Simulation summary

Compound & Space group & System & Method & Remark & Result \\
\hline
amorphous SnO2 & - & reaction Sn-O + H2 → Sn-H + H-O of one molecule with one Sn-O bond, at one 1.93 Å bond picked for a low transition state and for a low product, with the attacked Sn bonded to 5 O, and the leaving O to 2 Sn at an angle of 128° to the bond, at the transition state & r2SCAN+rVV10 & a learned potential made the glass; reducing the cations instead may be far more favourable; the attacked bond doesn't fully break & imaginary wavenumber with the rest of the glass held still 945 cm-1; distance from the attacked Sn to the leaving O 2.00 Å; distance from the attacked Sn to the molecule's attacking H 2.12 Å; distance from the molecule's attacking H to the transferred H 0.92 Å; distance from the leaving O to the transferred H 1.35 Å \\
the reaction Al(CH3)(Cp)* → Al(Cp)* + CH3* on Al/Ru-terminated RuAl(110) & - & - & optB88-vdW//rev-vdW-DF2 & the same calculation in rev-vdW-DF2 missed its lab check; an adsorbate's ring lies on the surface, and has nearly left its metal & activation barrier from the adsorbed reactant 0.54 eV \\
bare c(4×4)β-reconstructed GaAs(001) surface & - & reaction CCl4(g) → CCl3* + Cl* (dissociative adsorption) at the two atoms of one dimer (bare As and bare As), the block's central dimer, A$_{cell}$ = 1.28 nm² & HSE06-D3(BJ)//r2SCAN+rVV10 & r2SCAN+rVV10 missed its lab check on barriers; its electronic state is in doubt; the path was followed in a higher electronic state; the saddle may be that of another motion & activation barrier (from the adsorbed state) 1.48 eV; transition-state energy (relative to the separated reactants) 0.93 eV; reverse barrier 1.18 eV; overall barrier (largest rise from any state to a later one) 1.48 eV \\
amorphous InGaZnO_x (In/Ga/Zn molar ratio 5/1/6) & - & H atom (neighbours In at 1.73 Å (which has 3 O), In at 2.20 Å (4 O); nearest O at 2.39 and 2.71 Å) at an O vacancy holding one H (charge +1; as H on metal; the missing O was bonded to 2 In and 2 Zn; nearest metals Zn at 2.0 Å, In at 2.1 Å, In at 2.1 Å, Ga at 3.7 Å and Ga at 3.7 Å) & HSE06 on r2SCAN geometries & such values missed their lab check, which had only other elements; a learned potential made the glass; includes a lasting rearrangement of the glass & quadrupole coupling C_Q of ²H 0.067 MHz; field-gradient asymmetry η 0.32 \\
monoclinic hafnium oxide & P2$_1$/c, No. 14 & Zr$_{\mathrm{Hf}}$-In$_{\mathrm{Hf}}$ pair, charge 0, spin 1/2, about C1 symmetry, nucleus: O with 2 Hf at 2.07 to 2.11 Å, 1 O at 2.33 Å and 1 In at 2.49 Å, with the most spin & HSE06 hybrid DFT & - & principal ¹⁷O hyperfine value (smallest in size) 49.6 MHz; principal ¹⁷O hyperfine value (middle in size) 51.3 MHz; principal ¹⁷O hyperfine value (largest in size) -246 MHz; core-polarization part of the isotropic ¹⁷O hyperfine coupling 84.6 MHz \\
an O vacancy near the interface of amorphous ZrO2 on amorphous Al2O3 & - & 1.9 Å into the amorphous Al2O3 from interface 1 & HSE06 hybrid DFT & one site in one model; shallow levels aren't counted; includes a wider rearrangement of the stack; a lower structure may be missing & stable charge with the Fermi level at the VBM of amorphous ZrO2 2 e; stable charge with the Fermi level at the CBM of amorphous ZrO2 0.00 e \\
orthorhombic disilicon dinitride oxide (Si$_2$N$_2$O) & Cmc2$_1$, No. 36 & V$_{\mathrm{N}}$ defect, in the q = +3 charge state & r2SCAN meta-GGA & metastable, as the same atoms form a lower defect; a lower, rearranged state exists & Bader charge of O (one atom 2.9 Å from the defect's centre) -1.62 e; Bader charge of Si (one atom 3.2 Å from the defect's centre) 3.15 e; Bader charge of Si (one atom 3.3 Å from the defect's centre) 3.14 e; Bader charge of Si (one atom 3.5 Å from the defect's centre) 3.13 e; Bader charge of O (one atom 3.5 Å from the defect's centre) -1.63 e; Bader charge of N (one atom 4.5 Å from the defect's centre) -2.30 e \\
(Ca, Si)-codoped w-Al$_{0.67}$Sc$_{0.33}$N with Ca on 2.08% and Si on 2.08% of cation sites & - & zero stress, single Al$_{30}$Sc$_{16}$SiCaN$_{48}$ SQS, homogeneous polarization switching via the nonpolar h-BN-like phase & DFT-LDA & not checked against measurements & switching barrier 57.5 meV per formula unit; energy of the reversed state relative to the start, with the dopants left in place 10.1 meV per formula unit; spontaneous polarization (half the charge switched along c) 108.9 μC/cm² \\
bare IrO$_2$(110) surface & - & etch step SF6(g) → 3 F (each on 1 Ir) + SF3 (on 1 O) (SF6 breaking its S-F bond), cell area 1.20 nm² & RPBE//r2SCAN+rVV10 & not checked against measurements; a structure isn't fully relaxed; its electronic state is in doubt & reverse barrier 3.73 eV \\
reaction Pt(acac)2(g) + 4 chd(g) → Pt(s) + 2 Hacac(g) + 4 C6H6(g) + 3 H2(g) & - & Hacac: acetylacetone (enol), acac: acetylacetonate, chd: 1,3-cyclohexadiene & CCSD(T) with measured sublimation enthalpies & - & reaction enthalpy at 298 K -2.57 eV \\
Ga$_2$O$_3$ in the amorphous phase & - & Ga atom (with a share of the trapped electrons; neighbours O at 1.86, 1.94, 1.98 and 2.26 Å; nearest metal Ga at 2.53 Å; 1.81 Å from the defect) at an O vacancy with one H 3.0 Å away (charge -1; as H on metal; the missing O was bonded to 3 Ga; the metals nearest to the vacant site are Ga at 1.5 Å, Ga at 1.8 Å, Ga at 2.3 Å, Ga at 3.2 Å and Ga at 3.5 Å) & LAK ΔSCF on r2SCAN geometries & not checked against measurements; a learned potential made the glass; metals trap two of the electrons; without the cell's charged background, about 0.2 eV higher per unit of positive charge & core-level Ga 2p binding-energy shift (relative to its element's mean in the defect-free film) -0.31 eV \\
a-InGaZnO$_4$ with 6.9 surface OH sites per nm² & - & band of the umbrella of CH3 bonded to Sn (2 modes per cell) at the reacting site after the step O-SnMe3* + H2O → O-SnMe2(OH)* + CH4 (earlier: SnMe4 binds at O-H and loses Me as CH4), simulation cell of 1.2 nm² & DFT (PBEsol) & not checked against measurements; one small patch, and a learned potential made the glass; another conformer than in r2SCAN+rVV10; the product may have lower forms; rough, from few k-points & infrared intensity (per cell, summed over both in-plane directions) 8.2 km/mol \\